With PBEsol ΔSCF on r²SCAN+rVV10 geometries, we obtain for a Hf atom (in C10H10ClHf; bonded to Cl and 10 C, and to O of the surface) of reacted HfCp2Cl2 (split into C10H10ClHf (on O) and Cl (on Zr)) on hydroxyl-covered monoclinic ZrO2(-111) with a bridging OH density of 4.5 × 10¹⁴ cm⁻² (coverage 0.75 × 10¹⁴ cm⁻²) (remark: not checked against measurements; other products may be lower; less sure for a transition metal in a compound) a core-level Hf 4f7/2 binding-energy shift (relative to Hf bonded to 2 Cl and 10 C in gaseous HfCp2Cl2) of -0.67 eV.
Calculations on a surface Hf atom (bonded to 6 O, and to N of the adsorbate; 1.0 Å below the adsorbate-free surface's top heavy atom; one of 2 alike) beside the adsorbed product of the step O-H* + ZrCp(NMe2)3 → O-Zr(C5H5)(NMe2)2* + HNMe2 on hydroxyl-covered monoclinic HfO2(001) with a bridging OH density of 7.6 × 10¹⁴ cm⁻² (coverage 0.95 × 10¹⁴ cm⁻²) with PBEsol ΔSCF on r²SCAN+rVV10 geometries (remark: its lab check passed, but had no case like this; the product may have lower forms; less sure for a transition metal in a compound) yield a XPS chemical shift of Hf 4f7/2 from the substrate component of 0.08 eV.